First-principles data

Q: What does r²SCAN+SOC give for LuTlTe2 in P63/mmc, hexagonal (on the lattice of CsLuTe2)?
A: The computed band gap is 0.57 eV.